DFT results

NiGaSn (Pnma), (010) surface, no spin / r²SCAN / surface energy: 0.89 J/m2
BKNa2O3 (Pmmn, No. 59) / r²SCAN / net magnetic moment: 0.00 μB/atom
P2Pd (C2/c, No. 15) / r²SCAN / shear modulus: 66 GPa / Young's modulus: 167 GPa
Sr3Ru2O7 (I4/mmm) / r²SCAN / shear modulus: 81 GPa / Young's modulus: 206 GPa
SiTe4Zn2 (I-42m, No. 121) / HSE06, with r2SCAN's spin-orbit correction / computed band gap in the cell: 1.71 eV
Al3AuTa2 (P63/mmc, No. 194) / r²SCAN / density: 11.24 g/cm³ / energy above competing phases: -39 meV/atom / cohesive energy: 5.45 eV/atom / states at Fermi level: 0.21 per eV per atom
GeSc2Te4 (R-3m, No. 166) / r2SCAN+rVV10 / formation energy: -0.97 eV/atom
Ni2SiO4 (Fd-3m) / a test of r2SCAN's magnetic order (no splitting calculated) (remark: not an altermagnet) / mean altermagnetic splitting in HSE06: 0.000 eV